DFT results

[harmonic transition-state theory on RPBE//rev-vdW-DF2] N2* → 2 N* on CN-precovered Mo(110) (5.3 CN/nm²), A = 1.12 nm² (remark: the layer rearranges into a higher form than its reference, and a lower one may exist; any barrier to entering the layer is left out): log10(s_r) at 300 °C, with s_r the reactive sticking coefficient without blocking by the layer = -12.0
[HSE06 hybrid DFT] β-silicon nitride (P63/m), carbon incorporated on the nitrogen sublattice (C_N), on N bonded to 3 Si at 1.74 Å on average, magnetization 1 μB per cell at charge 0 and 0 μB per cell at charge -1, not the lowest-energy form at charge 0 (remark: such values missed their lab check): emission FWHM at 0 K for electron capture in charge state 0 = 0.64 eV, full width at half maximum of the emission band at 0 K for hole capture at charge -1 = 0.62 eV
[transition-state theory on ωB97M-V//r²SCAN+rVV10] hydroxylated α-cristobalite SiO2(101) with 4.9 single silanols per nm², reaction O-Si(nPr)(OMe)2* + H2O + H2O → O-Si(nPr)(OH)(OMe)* + MeOH + H2O (co-reactant's ligand exchange; following O-H* + Si(nPr)(OMe)3 → O-Si(nPr)(OMe)2* + MeOH; the grafted Si is bonded to one O of the surface), surface supercell of 1.63 nm² (remark: r2SCAN+rVV10 missed its lab check on barriers): lg(k/s⁻¹), adsorbed state → TS, at 100 °C = -6.0, lg(k/s⁻¹), adsorbed state → TS, at 200 °C = -2.3, lg(k/s⁻¹), adsorbed state → TS, at 300 °C = 0.1, lg(k/s⁻¹), adsorbed state → TS, at 400 °C = 1.8
[DFT-LDA] polar orthorhombic (Pca21) HfO2 with La on 6.25% of the cation sites and Nb on 6.25% of the cation sites, (001) film at -2% biaxial strain, one quasi-random Hf28La2Nb2O64 cell, single domain, axis 1 the long one and 3 along the polarization as counted from fluorite (remark: not checked against measurements): piezoelectric coefficient e33 = -1.11 C/m2, piezoelectric coefficient e31 = -0.84 C/m2, piezoelectric coefficient e32 = -1.31 C/m2, piezoelectric coefficient e15 = 0.03 C/m2, piezoelectric coefficient e24 = 0.97 C/m2
[PBE0-D3(BJ)//ωB97X-D3(BJ)] gaseous CHFClBr, name: bromochlorofluoromethane (remark: not checked against measurements): adiabatic EA (anion relaxes to weakly associated fragments) = 1.10 eV
[DFT (PBEsol)] tetragonal (P42/nmc) HfO2:Yb with Yb at a cation-site fraction of 12.5% and compensating V_O at an O-site fraction of 3.12%, σ = 0, single SQS configuration, Hf28Yb4O62 (remark: the same calculation in r2SCAN+rVV10 missed its lab check; the tetragonal cell is distorted, and is tetragonal only on average; the cell is held, and may deform if free; nearer to cubic than to tetragonal): mean static dielectric constant at fixed strain = 28.6, lowest eigenvalue of the clamped static dielectric tensor = 25.8, middle principal static relative permittivity at fixed strain = 29.0, maximum principal static dielectric constant, strain-clamped = 31.0
[r²SCAN-D4//ωB97X-D3(BJ)] Cl⁻ + AsBr2⁺ ion-pair channel of gas-phase AsClBr2 under electron impact (remark: not checked against measurements): thermochemical onset at 0 K = 7.94 eV
[ωB97M-V//PBE0-D3(BJ)] the gas-phase reaction TiCl3(OiPr) → TiCl2(OiPr) + Cl: ΔH_diss(298 K) of the bond = 371.8 kJ mol⁻¹, G(products) − G(reactants) at 298 K and 1 bar = 328 kJ mol⁻¹, G(products) − G(reactants) at 500 K and 1 bar = 298 kJ mol⁻¹, G(products) − G(reactants) at 700 K and 1 bar = 269 kJ mol⁻¹
[transition-state theory on ωB97M-V//r²SCAN+rVV10] chlorine-covered silicon (001) 2×1 surface, reaction SiCl2(g) + Cl* → SiCl3* (insertion in a surface bond) at a surface Ge atom next to Si, surface supercell of 2.36 nm² (remark: not checked against measurements): log10 of the gas-surface reaction rate in s⁻¹ per free site at a reactant gas pressure of 1 Torr and 400 °C = 0.1, log10 of the gas-surface reaction rate in s⁻¹ per free site at a reactant gas pressure of 1 Torr and 600 °C = 0.4, log10 of the gas-surface reaction rate in s⁻¹ per free site at a reactant gas pressure of 1 Torr and 800 °C = 0.7, log10 of the gas-surface reaction rate in s⁻¹ per free site at a reactant gas pressure of 1 Torr and 1000 °C = 0.9, lg(k/s⁻¹), adsorbed state → TS, at 400 °C = 8.8, lg(k/s⁻¹), adsorbed state → TS, at 600 °C = 9.5
[ωB97X-D3(BJ)] ligand-exchange pathway from NbCl5 + SiH2Cl2 to NbHCl4 + SiHCl3 in the gas phase: entropy of the singlet transition state relative to the separated reactants at 298 K and 1 bar = -175.3 J/(mol K), ZPE(TS) − ΣZPE(isolated reactants) for the singlet path = 4.3 kJ mol⁻¹
[PBE0-D3(BJ)/SMD//B3LYP-D4] aqueous oxidation of the Si-H bond of Si(OSiH3)2(SiH3)-H (a cluster model of silicon's native oxide) by peracetic acid, multistep oxidation in 1 M etchant with 3 extra explicit solvent waters (remark: this method missed its lab check): relative Gibbs energy of the pre-reactive complex (25 °C, separated reactants as zero) = 27.4 kJ mol⁻¹, Gibbs free energy of the first transition state (Si-O bond formation and 2 H transfers) relative to the separated reactants at 25 °C = 65.0 kJ mol⁻¹, Gibbs energy of the addition intermediate at 25 °C measured from the isolated reactants = 64.1 kJ mol⁻¹, Gibbs energy at 25 °C of the second activated complex (formation of H–O, scission of Si–H and O–O, transfer of hydrogen) taking the separated reactants as zero = 85.9 kJ mol⁻¹, ΔG of the product complex vs. separated reactants (25 °C) = -432.0 kJ mol⁻¹
[r²SCAN+rVV10] (110) surface of cubic (fluorite, Fm-3m) CeO2, with water at a chemical potential of -1.5 eV from a free molecule's energy at 0 K, lowest termination found (remark: not checked against measurements): surface energy = 1.44 J/m², water coverage = 0 H2O per nm²
[r²SCAN+rVV10] vacancy-compensated Mg-doped Pca2₁ Hf0.5Zr0.5O2, Mg on 6.25% of cation sites and vacancies on 3.12% of O sites, (111) thin film under 0% biaxial strain, one quasirandom Hf15Zr15Mg2O62 supercell: V/N_cation = 33.44 Å³, average anion off-centring along the polar direction, relative to the fluorite sites = 0.244 angstrom, σ_in-plane, mean (+ tensile, − compressive) = 0.0 GPa
[r²SCAN+rVV10] anatase TiO2(101) fluorinated to 10.3 F per nm², reaction Ti* + 4 F* + 4 Sn(acac)2(g) → Ti vacancy + Ti(acac)4(g) + 4 SnF(acac)(g) at a top Ti atom (originally bonded to 4 O and 2 F), cell area 1.16 nm² (remark: this method missed its lab check on which materials etch): overall energy of reaction per atom etched = 4.15 eV
[rev-vdW-DF2] an 8-layer stack of BN in Ab Bc Ca Ab Bc Ca Ab Bc stacking, sites lettered from the bottom, anions in capitals (remark: not checked against measurements): interlayer spacing between layers 1 and 2 from the bottom (nearest atomic planes) = 3.272 angstrom, interlayer spacing between layers 2 and 3 from the bottom (nearest atomic planes) = 3.261 angstrom, interlayer spacing between layers 3 and 4 from the bottom (nearest atomic planes) = 3.259 angstrom, interlayer spacing between layers 4 and 5 from the bottom (nearest atomic planes) = 3.259 angstrom, interlayer spacing between layers 5 and 6 from the bottom (nearest atomic planes) = 3.259 angstrom, interlayer spacing between layers 6 and 7 from the bottom (nearest atomic planes) = 3.261 angstrom
[scalar-relativistic r²SCAN] isolated neutral Ga–Zr atom pair, b = 0 trajectory on the lowest electronic state found, as a function of relative translational energy (remark: not checked against measurements; r2SCAN's free Zr atom has a configuration that isn't the lowest in CCSD(T)): classical turning point at 1 eV = 1.982 angstrom, classical turning point at 3 eV = 1.847 angstrom, classical turning point at 10 eV = 1.618 angstrom, classical turning point at 30 eV = 1.363 angstrom, classical turning point at 100 eV = 1.078 angstrom
[harmonic transition-state theory on rev-vdW-DF2] the reaction CH3N* → CH2N* + H* on Si-terminated IrSi(011) (axes b < a < c) (remark: this method missed its lab check on barriers): log10 k_f(200 °C) in s⁻¹ = 9.3, log10 k_f(300 °C) in s⁻¹ = 9.9, log10 k_f(400 °C) in s⁻¹ = 10.3, log10 of the reverse rate coefficient in s⁻¹ per surface site at 300 °C, for unit coverages of the reacting species = 7.2
[PBE0-D3(BJ)//ωB97X-D3(BJ)] gas-phase oxidative-addition intermediate (reactants RhCl(PF3) + SiH2Cl2, product RhH(SiHCl2)Cl(PF3)), triplet state, old and new bonds both present (remark: not checked against measurements): enthalpy at 298 K with respect to the infinitely separated reactants = -59.2 kJ mol⁻¹
[r²SCAN+rVV10] BF3 on 1 ML OH-capped 4H-SiC(0001) (one OH atop each top Si), undissociated, 1.02 molecules/nm² (remark: not checked against measurements; an idealized termination): ΔE_ads (negative means binding) = -0.56 eV
[transition-state theory on r²SCAN+rVV10] amorphous Al2O3 with 7.2 OH/nm², MoO2Cl2 adsorbed on a full inhibitor layer of isopropanol (bound by iPrOH + OH* → C3H7O* + H2O; 3.6 per nm²), supercell area 1.11 nm², p_gas = 10 Pa (remark: not checked against measurements; one patch of a glass that a learned potential made; the slab has a lower form; with estimated vibrations): log₁₀ of the equilibrium fractional surface coverage of the undissociated molecule at 400 °C, reactions excluded = -10.1
[rev-vdW-DF2//r²SCAN+rVV10] Hf(NMe2)4 adsorbed on a free monolayer of WS2, coverage 0.72 per nm², intact (remark: not checked against measurements): ΔE_ads (negative means binding) = -0.67 eV
[PBEsol at r²SCAN's lattice] diamond cubic silicon, beryllium interstitial (Be_i), charge +2, Td symmetry, atom: the defect's Be, with 10 Si as neighbours: Einstein wavenumber ν̃_E in the stiffest direction with the remaining atoms held fixed (supercell of 64 sites, one k-point) = 246 cm⁻¹
[r²SCAN+rVV10] tetragonal Hf0.5Zr0.5O2:Sn (P42/nmc, Sn at 6.25% of cations), Hf15Zr15Sn2O64 SQS supercell, one configuration, matched to the polar phase's (111) plane at 0% biaxial strain, own lowest-energy orientation: effective coordination number of Sn = 5.6, average length of bonds to Sn = 2.061 angstrom, effective coordination number of Hf = 6.4, average length of bonds to Hf = 2.131 angstrom, effective coordination number of Zr = 6.5, average length of bonds to Zr = 2.149 angstrom
[LC-ωPBE-D3(BJ)/SMD//B3LYP-D4] Si-H bond cleavage in Si(GeH3)(OH)2-H (SiGe cluster model) by aqueous HF2⁻, 1 M etchant, 3 more waters treated explicitly, associative channel (remark: this method missed its lab check): free energy of activation ΔG_act (25 °C, max. rise from reactants or any prior minimum) = 62.4 kJ mol⁻¹, log10 of the reaction rate per bond in 1/s from the Eyring equation at 25 °C with 1 M etchant = 1.9
[PBE0-D3(BJ)//ωB97X-D3(BJ)] gas-phase dissociation GeMe3(OPh) → GeMe2(OPh) + CH3 (remark: not checked against measurements): bond dissociation energy at 0 K = 3.31 eV
[LAK + Boltzmann transport with a constant relaxation time] hexagonal zirconium monophosphide, relaxed using the r2SCAN functional (remark: the same calculation in r2SCAN missed its lab check on Hall coefficients for a constant mean free path): low-field Hall coefficient R_0 for H ∥ a at T = 295 K = -16.3 ×10⁻¹⁰ m³/C, low-field ordinary Hall coefficient R_H at 295 K for B ∥ c = -4.73 ×10⁻¹⁰ m³/C, ordinary Hall coefficient R_0 in the weak-field limit at 295 K, averaged over directions (negative for electron-like carriers) = -12.4 ×10⁻¹⁰ m³/C
[DD-PBE0 on r²SCAN geometries] ruthenium interstitial in amorphous Zr2Al2O7, q = +2, midgap Fermi level, mean over the most stable site in each supercell (remark: not checked against measurements; a learned potential made the glass; the glass settled further in some cells): solution energy (atomic Ru reference) = -3.62 eV
[r2SCAN meta-GGA] amorphous multicomponent oxide with In, Ga and Zn cations in a mole ratio of 2:1:1, 99 O atoms, non-defective cell, melt-quench realization 2 (remark: not checked against measurements; a learned potential made the glass): mean O 1s core-level binding-energy shift in the initial-state approximation for the 7 sites coordinated by 2 In and 1 Ga, referenced to the mean of all O sites = 0.02 eV, average initial-state O 1s XPS chemical shift from the overall mean binding energy for the 14 atoms coordinated to 2 In, 1 Ga and 1 Zn = 0.24 eV, mean O 1s core-level binding-energy shift in the initial-state approximation for the 8 sites coordinated by 2 In and 1 Zn, referenced to the mean of all O sites = -0.32 eV, mean O 1s core-level binding-energy shift in the initial-state approximation for the 5 sites coordinated by 2 In and 2 Zn, referenced to the mean of all O sites = -0.27 eV, initial-state contribution to the oxygen 1s binding-energy shift, averaged over the 4 atoms bonded to 3 In and referenced to the average of all oxygen atoms = -0.38 eV, mean O 1s core-level binding-energy shift in the initial-state approximation for the 13 sites coordinated by 3 In and 1 Ga, referenced to the mean of all O sites = 0.08 eV
[r²SCAN with half a core hole] amorphous multicomponent oxide with In, Ga and Zn cations in a mole ratio of 3:1:1, O atom (neighbours Ga at 1.88 Å (which has 4 O), Zn at 2.04 Å (3 O), In at 2.12 Å (5 O), Zn at 2.15 Å (5 O); 2.56 Å from the defect) at an O vacancy (charge 0; the missing O was bonded to 2 In and 2 Zn; nearest metals In at 1.8 Å, Zn at 2.0 Å, Zn at 2.1 Å, In at 2.4 Å and Zn at 3.2 Å) (remark: such values missed their lab check; a learned potential made the glass): oxygen K-edge absorption threshold shift ΔE relative to the same atom in the absence of the defect = -0.96 eV, change in oxygen K-edge X-ray absorption centroid energy from that of the same atom without the defect = -0.30 eV
[B3LYP-D4/C-PCM] first saddle point on the reaction path for Si–O bond breaking by water with NH3 assistance in the water-solvated SiO2 model cluster Si(OH)2F-OSi(OH)3, 3 further explicit waters, etchant at 1 mol/L, associative path; at this point: Si-O forms: Si-O bond distance (bond to the leaving group) = 1.626 angstrom, absolute value of the imaginary frequency = 145 cm⁻¹, forming Si–O bond distance = 2.262 angstrom, angle θ between the incipient bond and the bond to the leaving group (LG) = 86 deg
[HSE06 hybrid DFT] an O vacancy with added 2 H near the interface of amorphous SiO2 on amorphous InGaZnO4, 0.3 Å into the amorphous SiO2 from interface 1 (remark: one site in one model; a nearby site is lower; a lower state of another sort isn't counted; the passivant doesn't stay bonded at the defect; its depth differs with its charge; not checked against measurements): −ΔE for the capture of 2 free H atoms, E_F at the VBM of a-InGaZnO4 = 9.55 eV, E_B (positive = exothermic binding) from 2 atomic H, midgap E_F in a-InGaZnO4 = 6.93 eV
[HSE06 hybrid DFT] wurtzite zinc oxide (P63mc), complex formed by the hydrogen interstitial and copper incorporated on the zinc sublattice (H_i–Cu_Zn), charge +1, spin 1/2, about Cs symmetry, nucleus: Cu with 3 O at 1.84 to 1.90 Å and 1 H at 1.99 Å, part of the defect and with the most spin (remark: not checked against measurements; rough, as it's sensitive to the k-mesh): ⁶³Cu NQCC (eQV_zz/h) = 31.9 MHz, EFG asymmetry (V_xx − V_yy)/V_zz = 0.87